At the r²SCAN level, Li4Ca5Pt4 (I4/m) shows an ε_2 at 3 eV excluding the intraband (Drude) term of 7.9 and an ε_2 at 5 eV excluding the intraband (Drude) term of 4.6.
According to r2SCAN+U, Tb2ZnMnO6 (P21/c) has a total moment (4f moments not included) of 3 μB per formula unit and a magnetization excluding 4f moments of 0.32 T.
At the r2SCAN with spin–orbit coupling level, SnGeSi2 (I-42d) shows a spin-orbit splitting energy Δ_0 of the valence band of 0.25 eV, a valence-band spin splitting of 0.00 meV, a valence-band spin-splitting strength α_v of 0.08 eV Å and a SOC-induced conduction-band spin splitting of 0.00 meV.
At the r2SCAN+rVV10 level, Y3SbTe2 (Immm) shows an ε_2 at 3 eV excluding the intraband (Drude) term of 6.3 and an ε_2 at 5 eV excluding the intraband (Drude) term of 9.6.